Calculated properties

Task: estimate the r2SCAN result for Nb solute in IrSi (Pnma, #62) (chemical potentials bounded by the elemental phases or spontaneous vacancy formation, competing compounds not considered) (remark: this method missed its lab check; this route is in doubt).
Answer: equilibrium activation energy for diffusion by the Ir vacancy mechanism, relative to its most stable site (Ir-rich limit) 5.67 eV and equilibrium activation energy Q for diffusion via Ir vacancies in the Si-rich limit, measured from its lowest-energy site 3.30 eV

Task: estimate the transition-state theory on RPBE with r2SCAN+rVV10's prefactor result for a single Fe adatom at an A step (with a square microfacet) of Au(111) (remark: the same calculation in r2SCAN+rVV10 missed its lab check on barriers; the adatom is metastable, as it's lower once it enters or rearranges the surface; only a scale, as the barrier is under 3 kT).
Answer: terrace hopping rate per path at 250 °C 1.5e+11 s⁻¹ and terrace hopping rate per path at 400 °C 2.6e+11 s⁻¹

Task: estimate the rev-vdW-DF2//r2SCAN+rVV10 result for the etch step H(g) → H (on the site's neighbour Ge), with the surface's Ge-Ge parted (the first reaction of H• near the Ge-Ge back bond of (*Ge)3GeF) on F/Ge(111) at a coverage of one F on every top-layer Ge atom (simulation cell of 1.25 nm²) (remark: not checked against measurements; a state is metallic, and so sensitive to the k-mesh; a structure isn't fully relaxed).
Answer: product energy relative to the separated reactants -1.31 eV

Q: What does RPBE on r2SCAN geometries give for substitutional antimony on an nickel site in a-Ni60Nb40 (site-averaged) (remark: not checked against measurements; a learned potential made the glass; only 2 sites gave a value)?
A: The substitution energy relative to bulk Sb and bulk Ni is 0.69 eV.

Q: What does HSE06 on r2SCAN+rVV10 geometries give for a 5-layer stack of InSe in AbbA BccB CaaC BccB AbbA stacking (atomic planes listed from the bottom, A/B/C for anions and a/b/c for cations) (remark: not checked against measurements)?
A: The theoretical band gap is 1.43 eV.

Task: estimate the r2SCAN result for substitutional B on the Si site at the Si-core 30° Shockley partial in CSi (F-43m, #216) (Burgers vector 1/6⟨112⟩, line along ⟨110⟩, glide plane (111), core structure: glide set, with its core atoms paired along the line, one defect per 12.3 Å of line) (remark: this method missed its lab check in Si).
Answer: E_b to the dislocation (E_b > 0 attractive), E_F − E_VBM = 0.49 eV 2.80 eV and E_b to the dislocation (E_b > 0 attractive), E_F − E_VBM = 1.72 eV 0.74 eV

Task: estimate the r2SCAN+rVV10 result for rs-AlN with 12.5 cation% Li and 25 cation% Si (relaxed lattice parameters and positions (zero stress), one Al30Si12Li6N48 SQS, no configurational averaging) (remark: not checked against measurements).
Answer: cell parameter a 4.003 Å

Task: estimate the ωB97M-V//ωB97X-D3(BJ) result for the gas-phase ligand exchange Cu(iPr-amd) + SiH2Cl2 → CuH + SiHCl2N(C(CH3)(NCH(CH3)2))(CH(CH3)2) (iPr-amd: N,N'-diisopropylacetamidinate) (remark: not checked against measurements).
Answer: enthalpy of activation at 298 K (singlet pathway, from separated reactants) -5.8 kJ/mol